compound; symmetry; functional; remark; excess enthalpy over a mechanical mixture of P3̄m1 Zn₂SeCl₂ and P3̄m1 Zn₂TeCl₂ [meV/atom]
Zn₄TeSeCl₄; #12; rVV10; doubtful: the cell and its end members may not have kept one structure; 10.03